Computed values

| Compound | Symmetry | System | Method | Remark | Result |
|---|---|---|---|---|---|
| gaseous IrH2F2 | - | name: difluorodihydridoiridium | binary-encounter-Bethe (BEB) theory on G0W0 levels//ωB97X-D3(BJ) | not checked against measurements | Maxwellian EII rate coefficient at kT_e = 2 eV 1.3e-16 m³/s; Maxwellian EII rate coefficient at kT_e = 3 eV 1.3e-15 m³/s; Maxwellian EII rate coefficient at kT_e = 5 eV 9.5e-15 m³/s; Maxwellian EII rate coefficient at kT_e = 10 eV 5.5e-14 m³/s |
| bixbyite In2O3 | Ia-3, cubic | Pb substitutional on In, C2-symmetric In site, charge +1, no free-carrier scattering, 1e20 defects/cm³ | HSE06 (partly with r2SCAN force constants) + T-matrix and Boltzmann transport | the same calculation in r2SCAN missed its lab check on dopants that give free carriers | lattice thermal conductivity at 300 K with defect scattering from the mass difference only 11.8 W/m-K |
| diffusion of the pair of substitutional Mg and a vacancy on Si sites along the (011) twin boundary in C54 TiSi2 | - | with a the shortest axis and c the longest | DFT (PBEsol) | not checked against measurements | ΔE_m ([100]) 1.67 eV; ΔE_m ([01-1]) 1.66 eV; excess migration barrier over bulk for the easiest direction 0.52 eV; migration barrier in the easiest direction minus the bulk's, plus the segregation energy -0.34 eV |
| cubic Y2O3 | Ia-3 | Al on Y's site next to Si on Y's site, charge 0, spin 1/2, on the Y site with 6 O at a mean 2.28 Å and the Y site with 6 O at a mean 2.28 Å, about C1 symmetry, nucleus: O with 4 Y at 2.23 to 2.29 Å, 4.26 Å from the atom with the most spin | r2SCAN on HSE06 geometries | this charge is never the stable one; in a test radical the isotropic part was over 25% off the all-electron value | ¹⁷O isotropic hyperfine coupling constant -18.8 MHz; electron–nuclear dipolar coupling constant T for ¹⁷O (A∥ = A_iso + 2T) -3.65 MHz |
| amorphous In-Ga-Zn oxide (In:Ga:Zn = 4:1:1) | - | 10 non-hydroxyl O atoms (those within 4 Å of the defect) at interstitial H (charge -1; as a hydroxyl; nearest metals Zn at 2.3 Å, In at 2.6 Å, In at 2.6 Å, Zn at 2.9 Å and In at 3.0 Å) | r2SCAN meta-GGA | not checked against measurements; a learned potential made the glass; it may ionize in a larger cell; metals trap two of the electrons, and in HSE06 such forms are almost never as stable as charge +1; without the cell's charged background, about 0.2 eV higher per unit of positive charge | site-averaged initial-state O 1s CLBE shift relative to the same sites without the defect 0.00 eV |
| H/Si(100)-(2×1) with one H at each end of every dimer | - | reaction Si-H* + SiH3(NMe2) → Si-SiH3* + HNMe2 (ligand exchange on a hydrogen-ended surface), 1.18 nm² cell | RPBE//r2SCAN+rVV10 | not checked against measurements | activation energy E_a measured from the adsorbed state 0.89 eV; energy of the transition state with respect to the infinitely separated reactants 1.15 eV; back-reaction barrier from the surface-bound products 0.86 eV; overall kinetic barrier (largest E_later − E_earlier over all pairs of states, counting desorption) 1.15 eV |
| HfN | Fm-3m | free-standing 0.9 nm thick (100) film, 4 atomic layers, 300 K, current along [001] | PBEsol + non-self-consistent spin-orbit coupling on rescaled r2SCAN geometries | not checked against measurements | ballistic conductance per unit width G/W 10.7 G₀/nm; ballistic conductance per unit cross-sectional area 0.925 ×10¹⁵ S/m²; (G_bal/A)/(G_bal/A)_bulk 0.881; σ/σ_bulk in the constant relaxation time approximation with τ = τ_bulk 0.736 |
| bare Cu2O(111) | - | O atom (bonded to H and C; donating an H bond to O) of intact adsorbed acetic acid, coverage 0.81 per nm² | HSE06 ΔSCF on r2SCAN+rVV10 geometries | not checked against measurements; another termination may be more stable; the surface is metastable, as it has a lower form; includes a rearrangement of the slab; less sure, as electrons probably drifted into a level that the hole pulls down | BE(O 1s) − BE(O 1s of O bonded to H and C in gaseous AcOH) -1.49 eV |
| alpha-Al2O3 | R-3c, rhombohedral | F substitutional on O next to the O vacancy, net spin 0 μB at charge -1 and 1 μB at charge -2 | HSE06 hybrid DFT | the same atoms are lower as another defect; such energies were too low in their lab check | vertical absorption energy for exciting an electron from the defect at charge -2 to the conduction band 1.64 eV; vertical emission energy for radiative hole capture at charge state -2 6.47 eV |
| ZrO2 (monoclinic, (010) orientation) between TiN(001) electrode layers | - | Zr atom (bonded to 4 O at 1.92 to 2.10 Å, 1 Cl at 2.61 Å and 1 N at 2.87 Å; bonded to the added Cl; 2.8 Å into the monoclinic ZrO2(010) from the electrode's outer plane) at Cl on O's site (2.3 Å into the monoclinic ZrO2(010) from the electrode's outer plane) in a stack | PBEsol ΔSCF on r2SCAN geometries | atoms' shifts narrowly missed their lab check; one small model of the interface; the stack has a lower, rebuilt form; includes a wider rearrangement of the stack; the stack's own moments are left out; a final state screened by an electron from the metal, up to 1 eV under the poorly screened one; the oxide's binding energies are probably too high | offset of the solid's Fermi-referenced Zr 3d binding energy from the vacuum-referenced Zr 3d ionization energy of gaseous ZrF4 -9.23 eV |
| exchange reaction TiF4(g) + BBr3(g) → TiBrF3(g) + BBr2F(g) | - | - | CCSD(T)//ωB97X-D3(BJ) | not checked against measurements; its basis overbinds saddles with such heavy atoms, so the barrier is probably too low | ΔH‡ (298 K, singlet path, vs. separated reactants) 12.9 kJ mol⁻¹ |
| a-SiC:H with 42 at.% H (modeled as Si40C44H60) | - | reaction Si-Si + HBr → Si-Br + H-Si of one molecule with one Si-Si bond, lowest found in a search over such bonds | r2SCAN on r2SCAN+rVV10 geometries | the same calculation in r2SCAN+rVV10 missed its lab check on reaction energies; the glass is a bond-switching model | Δ_rE relative to the infinitely separated molecule and glass, negative if exoergic -0.08 eV |
| wurtzite ZnO | P63mc, hexagonal | Ag substitutional on Zn next to a N substitutional on O, in its lowest form at each charge | DD-r2SCAN | not checked against measurements | transition level ε(-/0) measured from the VBM 1.69 eV; pressure derivative of the (0/-1) level position above the valence-band maximum -1 meV/GPa; ∂(E_CBM − ε(0/-1))/∂P 17 meV/GPa |
| Mo(110)/w-Al0.67Sc0.33N(0001)/Mo(110) capacitor in short circuit | - | 8 cation planes thick, ordered alloy with zigzag chains of the rarer cation, bcc Mo strained to fit the film, abrupt single-domain model, with 1/3 N removed for each outermost cation at its top interface | LDA on r2SCAN+rVV10 geometries | not checked against measurements | interface-averaged electron Schottky barrier in the up-polarized state minus that in the down-polarized state -0.09 eV; excess energy of the P↑ state over the P↓ state 0.37 J m⁻² |
| isolated Ru(ads) at step B (triangular microfacet) of Hf(0001) | - | - | transition-state theory on RPBE with PBEsol's prefactor | the same calculation in r2SCAN+rVV10 missed its lab check on barriers; the adatom is metastable, as it's lower once it enters or rearranges the surface; the program warned about an electronic state | Γ_hop per path for step descent at 25 °C 5.1e-18 s⁻¹; Γ_hop per path for step descent at 100 °C 4.7e-12 s⁻¹; Γ_hop per path for step descent at 250 °C 2.9e-05 s⁻¹; Γ_hop per path for step descent at 400 °C 0.17 s⁻¹ |
| ring opening of adsorbed cyclo[C(CH3)(NCH3)N(CH3)Si] to SiC(CH3)(NCH3)2* on Ni(111) | - | - | rev-vdW-DF2 | this method missed its lab check; a bond is so stretched that an adsorbate may be little more than its pieces; probably too high; only an estimate, as no saddle converged; further bonds break past the saddle | transition-state energy relative to the adsorbed reactant 1.18 eV |
| indium gallium oxide (amorphous, 1 In per 2 Ga) | - | In atom (bonded to 6 O; 3.63 Å from the defect) at interstitial H (charge -1; as H on metal; nearest metals In at 1.9 Å, In at 2.0 Å, Ga at 3.2 Å, Ga at 3.2 Å and In at 3.5 Å) | LAK on r2SCAN geometries | such values missed their lab check, which had only other elements; a learned potential made the glass; usually not the lowest form at this charge; includes a lasting rearrangement of the glass | quadrupole coupling constant C_Q of ¹¹⁵In -165 MHz |
| bare Mo(110) | - | band of the bend of CH bonded to two C and Ru (mixed with the C-C stretch of CH bonded to two C and Ru; the highest in wavenumber of 6 such; 2 modes per cell) at the reacting site after the step RuCp2 → Ru(C5H5)* + C5H5*, 1.1 nm² cell | DFT (PBEsol) | not checked against measurements; the product may have lower forms | IR band intensity per simulation cell (electric field along the surface normal) 0.0 km/mol |
| amorphous In-Ga oxide (In:Ga = 1:1) | - | O atom (bonded to 3 In and 1 Ga; 3.12 Å from the defect) at interstitial H (charge +1; as a hydroxyl; nearest metals Ga at 2.4 Å, Ga at 2.5 Å, In at 2.6 Å, In at 2.6 Å and In at 2.7 Å) | HSE06 on r2SCAN geometries | such values missed their lab check; a learned potential made the glass | ¹⁷O quadrupolar coupling constant C_Q -3.37 MHz |
| a single Ta adatom at a close-packed step of Nb(110) | - | - | RPBE | the same calculation in r2SCAN+rVV10 missed its lab check on barriers; the slab's magnetism may be an artefact | migration barrier on the upper terrace, by hopping 0.328 eV; barrier to adatom hopping along the ascending step edge, on the lower terrace side 0.448 eV; hopping barrier for interlayer transport down the step, measured from the upper-edge site 1.719 eV; Schwoebel barrier for hopping over the step edge (descent saddle less terrace saddle) 1.211 eV; push-out barrier for step descent, from the upper edge 0.271 eV; Ehrlich–Schwöbel barrier via atomic exchange (saddle-point energy at the step minus that on the terrace) -0.237 eV |
| Ru(0001), with a full layer of H in fcc hollows | - | N atom (bonded to 2 C and Al, and to Ru of the surface; one of 2 alike) of intact adsorbed Al(NMe2)3, coverage 0.99 per nm² | PBEsol ΔSCF on r2SCAN+rVV10 geometries | its lab check passed, but had no case like this; a bond of the surface opens | BE(N 1s) relative to the Fermi edge with single-line experimental calibration 397.97 eV |
| freestanding ZrO2 membrane with (111) faces and 6 cation layers, derived from the polar oIII polymorph (Pca2_1) | - | polar axis c, with 1 × (OH⁻ added on the positive face and H⁺ added on the negative face), doped with 1 Ti for Zr per 46 Å² cell, dopants in the outermost cation layer at the polarization's positive face | one-shot HSE06 on r2SCAN+rVV10 orbitals and geometries | not checked against measurements | ΔE_sol (host + rutile TiO2 → doped host + monoclinic ZrO2) 0.109 eV per Ti |
| amorphous In-Ga oxide (In:Ga = 3:1) | - | In atom (bonded to 6 O; to 7 O without the defect; 2.44 Å from the defect) at an O vacancy holding one H (charge +1; as H on metal; the missing O was bonded to 4 In; nearest metals In at 2.0 Å, In at 2.2 Å, In at 2.4 Å, In at 2.6 Å and In at 3.3 Å) | r2SCAN meta-GGA | such values missed their lab check, which had only other elements; a learned potential made the glass | quadrupole coupling constant C_Q of ¹¹⁵In -204 MHz; electric field gradient asymmetry parameter 0.83 |
| hexagonal niobium nitride NbN | P-6m2, hexagonal | vacancy-mediated Ir diffusion, on N's site, paired with a vacancy of N | r2SCAN meta-GGA | - | q_Bader(Ir) at the transition state -1.62 e; m_Ir at the TS 0 μ_B; saddle-point relaxation volume 19.4 Å^3; shortest Ir–N separation in the transition-state geometry 2.26 angstrom; shortest Ir–Nb separation in the transition-state geometry 2.31 angstrom |